Simulation summary

When interstitial H in Al8SbAs7 (F-43m) (an ordered alloy) is calculated with HSE06 hybrid DFT, the distance from the H atom to its nearest neighbour, As (charge +1) is 1.57 Å and the distance from the H atom to its nearest neighbour, Al (charge -1) is 1.88 Å.